Simulation summary

| formula | symmetry | method | superconducting critical temperature Tc (anisotropic Migdal–Eliashberg) [K] |
|---|---|---|---|
| AlCo2Ca2C | No. 71 | anisotropic Eliashberg theory in PBEsol | 9.8 |
| ordered Rb2Ba0.5Sr0.5Ag | No. 160 | anisotropic Eliashberg theory in PBEsol | 0.0 |
| AcTh2 | I4/mmm | anisotropic Eliashberg theory in PBEsol | 6.0 |
| PdPt7 | Fm-3m | anisotropic Eliashberg theory in PBEsol | 1.0 |
| Al4Sr3Si2 | No. 164 | anisotropic Eliashberg theory in PBEsol | 2.2 |
| RuTc3Sc2 | No. 194 | anisotropic Eliashberg theory in PBEsol | 10.8 |
| LaCuAl4Si2 | P4/mmm | anisotropic Eliashberg theory in PBEsol | 2.4 |
| AlBeRu2 | No. 225 | anisotropic Eliashberg theory in PBEsol | 8.4 |
| SnAuAs | No. 198 | anisotropic Eliashberg theory in PBEsol | 0.0 |
| ordered Ba0.75Sr0.25 | No. 194 | anisotropic Eliashberg theory in PBEsol | 0.3 |
| CoLaSiH | No. 129 | anisotropic Eliashberg theory in PBEsol | 0.6 |
| SrAlSn | P63mc | anisotropic Eliashberg theory in PBEsol | 1.2 |